DFT results

compound; symmetry; theory; remark; result
ordered Ba2Sb0.5As0.5; #63; SevenNet-l3i5 (machine-learned potential); -; "maximum zone-centre phonon frequency ω_max of the modelled cell 109.6 cm-1; energy relative to the composition-weighted average of Ba2As and Ba2Sb in their I4/mmm forms 9.579 meV per atom"
AlInSi2O7; C2; DFT-HSE06; -; "maximum zone-centre phonon frequency ω_max of the modelled cell 1106 cm-1; energy relative to the composition-weighted average of In2Si2O7 and Al2Si2O7 in their C2/m forms -2.439 meV per atom"
AlCl3; R-3c; PET-OMat-S (machine-learned potential); -; maximum zone-centre phonon frequency ω_max of the modelled cell 353.2 cm-1
CuTi2P3; P-4m2; PET-OMAD-S (machine-learned potential); -; maximum zone-centre phonon frequency ω_max of the modelled cell 385.2 cm-1
ordered MgScMo0.5W0.5O4; #12; DFT-PBEsol; "not the ground state; doubtful: the cells may be in different spin or electronic states, so their differences needn't come from the stated change"; maximum zone-centre phonon frequency ω_max of the modelled cell 662.4 cm-1
wurtzite CdO; -; DFT-PBEsol; -; maximum zone-centre phonon frequency ω_max of the modelled cell 463.5 cm-1
AlFe2Ge; #123; MACE-MPA-0 (machine-learned potential); -; "maximum zone-centre phonon frequency ω_max of the modelled cell 367.8 cm-1; energy relative to the composition-weighted average of FeAl and FeGe in their Pm-3m forms -50.82 meV per atom"
MgAl2O4 spinel; Fd-3m; r2SCAN+D3(BJ); -; maximum zone-centre phonon frequency ω_max of the modelled cell 777.9 cm-1